Computed values

Task: estimate the r2SCAN meta-GGA result for Y3Pd2(211) surface (space group P4/mbm).
Answer: work function 3.22 eV

Q: What does r2SCANh give for SrCa2MoO6 (space group P-1)?
A: The computed least direct gap is 3.76 eV, the density is 4.15 g/cm³ and the energy above competing phases is 58 meV/atom.

Q: What does r2SCAN meta-GGA give for Sr3Al10Si2 (space group C2/m)?
A: The density is 3.02 g/cm³, the energy above competing phases is 32 meV/atom, the cohesive energy is 3.64 eV/atom and the states at Fermi level is 0.33 per eV per atom.

Q: What does r2SCAN meta-GGA give for CaLaN3 (space group I41md)?
A: The computed band gap is 0.30 eV.